DFT results

LAK on r²SCAN geometries run on InGaZnO4 in a low-density amorphous state at 4.75 g/cm³, O atom (bonded to 2 In and 2 Zn; 3.41 Å from the defect) at an O vacancy (charge +2; the missing O was bonded to 3 In; nearest metals In at 2.2 Å, In at 2.3 Å, In at 2.6 Å, Ga at 3.3 Å and Zn at 3.7 Å) (remark: such values missed their lab check; a learned potential made the glass; includes a lasting rearrangement of the glass) finished: oxygen-17 quadrupolar coupling C_Q = -3.21 MHz